First-principles data

HSE06 ΔSCF on r2SCAN+rVV10 geometries predicts that a surface O atom (bonded to H and Si, and to Hf of the adsorbate; level with the adsorbate-free surface's top heavy atom) beside the adsorbed product of the step O-H* + Hf(OEt)4 → O-Hf(OEt)3* + EtOH on α-cristobalite SiO$_{2}$(101) with 4.9 Q³ silanols/nm² (coverage 0.61 × 10¹⁴ cm⁻²) (remark: its lab check passed, but had no case like this; the product may have lower forms) has an O 1s core-level binding energy (CLBE, from the surface's pre-adsorption vacuum level, aligned to one measured peak) of 538.99 eV and a XPS chemical shift of O 1s from the substrate component of 1.04 eV.